DFT results

fluorine interstitial in a-InGaZnO4 (site where it relaxes to a fluoride ion in charge state -1, d(F–In) = 2.10, 2.32 Å, d(F–Zn) = 2.24 Å, EF = E_CBM, μ_F = ½E(F2)) was studied in HSE06 (relaxed in HSE06) (remark: a learned potential made the glass; not checked against measurements; one site in one model; includes a lasting rearrangement of the glass), where its ΔEf (charge -1) equals -3.43 eV. Within ωB97M-V/C-PCM//B3LYP-D4, the aqueous cleavage of the Si-O bond of Si(OSi(OH)3)2F-OSi(OH)3 (a cluster model of SiO2) by OH⁻ (3 further explicit waters, etchant at 1 mol/L, associative path) (remark: this method missed its lab check; rough, as its top isn't a saddle) is found to have a decadic logarithm of the Eyring–Polanyi rate per bond in s⁻¹ at 25 °C with etchant at 1 mol dm⁻³ of 2.8. a free-standing 6-cation-layer (0001) slab of hexagonal P-3m1 La2O3 (indexed on a 3.9 × 3.9 × 6.1 Å cell, 2×2 cell, bare, doped with 2 N for O and 1 O vacancy per 53 Å² cell, dopants in the outermost cation layer) was studied in r2SCAN on r2SCAN+rVV10 geometries (remark: the same calculation in r2SCAN+rVV10 missed its lab check), where its E_seg relative to the film center (negative favors segregation) equals -0.204 eV per N. Within HSE06 hybrid DFT, the Sc-N pair (Sc_Ga–N_i) in GaN (charge +1, spin 1, about Cs symmetry, nucleus: Sc with 6 N at 2.03 to 2.64 Å, part of the defect, 2.12 Å from the atom with the most spin) (remark: transition-metal guests' couplings missed their lab check) is found to have a ⁴⁵Sc isotropic hfc constant of 20.0 MHz and an axial anisotropic part b of the scandium-45 hyperfine tensor (A∥ = a + 2b) of 3.13 MHz. N_P at the In core of the 30° Shockley partial dislocation in cubic InP (F-43m) (Burgers vector 1/6⟨112⟩, line along ⟨110⟩, glide plane (111), core structure: glide set, with its core atoms paired along the line, one defect per 16.7 Å of line) was studied in HSE06 on r2SCAN geometries (remark: not checked against measurements), where its thermodynamically stable defect charge state at the core, EF at 65% of the band gap above the VBM equals 0.00 e and its stable q (bulk site, EF 65% of the way from VBM to CBM) equals 0.00 e. Within r2SCAN+rVV10 on rev-vdW-DF2 geometries, an ordered monolayer of the phosphonic acid C10H6F17O3P (R-PO(OH)2 → RPO3* + H2, R = 1H,1H,2H,2H-perfluorodecyl) on bare NiAl(110) (2.89 molecules per nm², 1 per cell) (remark: this kind of calculation missed its lab check; such changes were mostly too negative) is found to have a work function change upon coating of 0.02 eV. An O atom (bonded to 2 In and 1 Ga; to 2 In, 1 Ga and 1 Zn without the defect; 3.42 Å from the defect) at interstitial H (charge -1; as a hydroxyl; nearest metals Ga at 2.3 Å, Zn at 2.5 Å, Ga at 2.5 Å, Ga at 2.8 Å and Zn at 3.0 Å) in amorphous phase of In-Ga-Zn-O with 1:1:2 cation stoichiometry was studied in HSE06 on r2SCAN geometries (remark: such values missed their lab check; a learned potential made the glass; metals trap two of the electrons, and in HSE06 such forms are almost never as stable as charge +1; includes a lasting rearrangement of the glass), where its oxygen-17 quadrupolar coupling C_Q equals 5.30 MHz. Within r2SCAN+rVV10, Zn_5 adsorbed on pristine β-Si3N4(0001) (lowest-energy structure found, unreacted with the surface) (remark: this method missed its lab check; the surface is metastable, as it has a lower form) is found to have an energy per atom above the bulk-metal reference of -0.37 eV, an E_bind per atom, free-atom reference (positive = stable) of 2.06 eV and a ΔE of fission into supported clusters of size 3 and 2 of -0.36 eV. An O atom (bonded to 2 Si at 1.61 to 1.63 Å with an angle of 147°; 2.5 Å from the defect's centre; 1.0 Å into the amorphous SiO2 from the Si0.75Ge0.25/SiO2 interface at the channel's upper face) at an O vacancy with added F (charge +1; at the Si0.75Ge0.25/SiO2 interface at the channel's upper face) in a stack of HfO2/SiO2/strained-Si0.75Ge0.25(001) stack (Si in-plane lattice parameter) was studied in HSE06 ΔSCF (remark: atoms' shifts narrowly missed their lab check; one small model of the interface; the alloy is an ordered stand-in), where its O 1s CLS vs. the same atom with the defect absent equals 0.73 eV. The vacancy-H pair (V_Si–H_i) in α-quartz SiO2 (P3221) (spin moment 1 μB at q = 0, 0 μB at q = -1, metastable structure at q = 0 and -1) was studied in HSE06 hybrid DFT (remark: such values missed their lab check), where its PL FWHM (0 K, electron capture, initial charge 0) equals 0.66 eV and its photoluminescence linewidth at 0 K for recombination of a valence-band hole with the defect in charge state -1 equals 0.62 eV. Within DFT (PBEsol), Ge at the [1-210](10-13) STGB in hcp Ru (tilt axis [1-210], boundary plane (10-13)) (1 solute atom per 0.67 nm²) (remark: the same calculation in r2SCAN missed its lab check) is found to have an E_seg at the most favorable segregation site, relative to a substitutional site in bulk Ru (negative if bound) of -0.79 eV. An O vacancy with added NH (charge 0; 0.2 Å into the amorphous Si4O5N2 from the interface; nearest its centre are H at 0.5 Å, N at 0.5 Å and Si at 1.9 Å) in a stack of Si4O5N2 layer on the (001) surface of silicon was studied in PBEsol on HSE06 geometries (remark: atoms' shifts narrowly missed their lab check; one small model of the interface), where its defect-induced Si 2p BE shift in the initial-state approximation (one atom, 1.9 Å from the defect center) equals -0.30 eV, its defect-induced Si 2p BE shift in the initial-state approximation (one atom, 2.0 Å from the defect center) equals -0.34 eV, its defect-induced N 1s BE shift in the initial-state approximation (one atom, 2.5 Å from the defect center) equals 0.27 eV, its defect-induced O 1s BE shift in the initial-state approximation (one atom, 2.7 Å from the defect center) equals -0.07 eV, its defect-induced N 1s BE shift in the initial-state approximation (one atom, 2.9 Å from the defect center) equals -0.10 eV and its defect-induced Si 2p BE shift in the initial-state approximation (one atom, 2.9 Å from the defect center) equals 0.00 eV. An O atom (neighbours Ga at 1.89 Å (which has 4 O), Zn at 1.92 Å (3 O), Zn at 2.15 Å (4 O), Zn at 2.25 Å (5 O)) in amorphous Ga-Zn oxide (Ga:Zn = 1:5) (defect-free, quenched sample 3) was studied in HSE06 ΔSCF on r2SCAN geometries (remark: not checked against measurements; a learned potential made the glass), where its O 1s core-level binding energy shift relative to the O average in the defect-free film equals 0.62 eV. Within DD-PBE0 on HSE06 geometries, the Ga-Hf pair (Ga_Al–Hf_Al) in α-Al2O3 (R-3c) (charge 0, spin 1/2, about C3 symmetry, nucleus: Hf with 6 O at 2.04 to 2.09 Å, part of the defect, 2.67 Å from the atom with the most spin) (remark: this charge is never the stable one) is found to have a net spin within the atom's Voronoi cell of 0.221 electrons. Within HISS, H_i near the a-Al2O3/a-SiO2 interface (distance to interface 1 = 1.5 Å, in a-Al2O3, CN(O) = 1 at q = +1, CN(Al) = 2 at q = -1) (remark: one site in one model; its depth differs with its charge; the same calculation in HSE06 missed its lab check) is found to have a (+1/-1) charge transition level above the VBM of amorphous Al2O3 of 4.48 eV. Within HSE06 hybrid DFT, Cr on Y's site in YAG (Y3Al5O12) (Ia-3d) (with the pure elements as reservoirs) (remark: a hybrid suits this metal reservoir poorly; not checked against measurements) is found to have a midgap formation energy of 5.42 eV, an equilibrium charge state for a mid-gap Fermi level of 0.00 e, a defect formation energy at the valence band maximum (q = +2) of 3.73 eV, a defect formation energy at the valence band maximum (q = +1) of 4.22 eV, a defect formation energy at the valence band maximum (q = 0) of 5.42 eV and a defect formation energy at the valence band maximum (q = -1) of 9.26 eV. The recoil ejection of HfF from the surface of hydroxylated monoclinic HfO2(-111), with 2.3 terminal OH and 2.3 bridging OH per nm², then modified (OH replaced by F: 3.1 per nm²) (kick along the outward normal to the group HfF as a whole with ligands that it shared with its neighbours, which has 6 Hf-O and 1 F-Hf bonds to the surface and whose Hf lies 2.66 Å below the highest atom, 1.31 nm² cell at 0 K) was studied in HSE06 on r2SCAN geometries (remark: not checked against measurements), where its frozen-fragment dissociation energy for loss of neutral HfF equals 21.04 eV. F migration by the interstitial mechanism in TiTaN2 (I41/amd) was studied in PBEsol on rescaled r2SCAN geometries (remark: not checked against measurements; the real crystal is probably full of vacancies, unlike this ideal one), where its migration barrier for 3D diffusion without ZPE correction equals 0.88 eV and its activation energy for three-dimensional migration including r2SCAN zero-point energy equals 0.87 eV. The etch step (*Ge)2(*GeH)Ge(OH) + H2O(g) → (*Ge)(*GeH)Ge(OH)2 + *GeH (H2O breaking the Ge-Ge back bond) on Ge(100)-(2×1) surface with one OH and one H per dimer (all OH on the same side of the dimer row) (Ge centre, initial d(Ge–O) = 1.80 Å, d(Ge–Ge) = 2.44, 2.45, 2.52 Å, breaking the bond initially 2.45 Å long, 1.28 nm² cell) was studied in HSE06-D3(BJ)//r2SCAN+rVV10 (remark: r2SCAN+rVV10 missed its lab check on barriers), where its Ea (from the adsorbed state) equals 1.82 eV, its transition-state energy minus the sum of the isolated reactant energies equals 1.16 eV and its ΔE‡_rev equals 0.80 eV. Within HSE06 ΔSCF on r2SCAN+rVV10 geometries, a surface Zn atom (bonded to 3 O, and to N of the adsorbate; 1.2 Å below the adsorbate-free surface's top heavy atom; one of 2 alike) beside intact adsorbed SiMe2(NMe2)2 on (0001) face of wurtzite-structure ZnO after hydroxylation, carrying 5.6 OH bridges per nm² (adsorbed at an areal density of 0.92/nm²) (remark: its lab check passed, but had no case like this; the slab has an unscreened polarization field; the slab's own field lowers the top's lines by roughly 0.2 eV against the substrate's; its calibration, in a metal, may not carry over; a bond of the surface opens) is found to have a Zn 2p3/2 BE (vs. E_vac of the adsorbate-free surface, one-point calibration to experiment) of 1024.30 eV. Within r2SCAN ΔSCF, an O atom (of a hydroxyl; neighbours Ga at 1.97 Å (which has 4 O), Ga at 2.22 Å (5 O), Zn at 2.22 Å (5 O); H at 0.972 Å; 0.97 Å from the defect) at interstitial H (charge -1; as a hydroxyl; nearest metals Ga at 2.2 Å, Zn at 2.5 Å, Ga at 2.5 Å, Ga at 2.7 Å and Ga at 3.1 Å) in amorphous Ga-Zn oxide (Ga:Zn = 5:1) (remark: a learned potential made the glass; metals trap two of the electrons; includes a lasting rearrangement of the glass; without the cell's charged background, about 0.2 eV higher per unit of positive charge) is found to have an O 1s core-level binding energy shift relative to the O average in the defect-free film of 0.16 eV. Si-doped wurtzite Zn0.67Mg0.33O with Si on 2.08% of cation sites and charge-compensating vacancies on 2.08% of cation sites (zero external stress, random alloy modelled by one Zn30Mg16SiO48 SQS, no domain walls) was studied in r2SCAN+rVV10, where its clamped-ion piezoelectric stress constant e33 equals -0.47 C/m2, its internal-strain term of e33 equals 1.94 C/m2 and its clamped-ion elastic constant C33 equals 294 GPa. a lone Ni adatom on 3% biaxially compressed Cu(110) was studied in transition-state theory on RPBE with r2SCAN+rVV10's prefactor (remark: not checked against measurements; the prefactor is assumed, and may be tenfold off; only a scale, as the barrier is under 3 kT), where its surface exchange rate per path for the adatom at 400 °C equals 3e+11 s⁻¹. Within LAK ΔSCF on r2SCAN geometries, the metal atom (of those within 4 Å) whose 1s level changes most at an O vacancy (charge +2) in amorphous phase of In-Ga-Zn-O with 2:1:1 cation stoichiometry (remark: not checked against measurements; a learned potential made the glass; without the cell's charged background, about 0.2 eV higher per unit of positive charge; some sites include a lasting rearrangement of the glass) is found to have an In 3d core-level shift (CLS) averaged over 17 In sites and referenced to the mean In binding energy in the defect-free film of 0.41 eV, a ΔEB(In 3d) relative to the In average in the defect-free film (minimum of 17 In sites) of -0.81 eV, a highest In 3d core-level shift among 17 In sites, relative to the mean In 3d binding energy of the defect-free film of 0.81 eV and an average In 3d chemical shift for indium bonded to 5 O (9 sites, relative to the mean indium binding energy in the defect-free film) of 0.40 eV.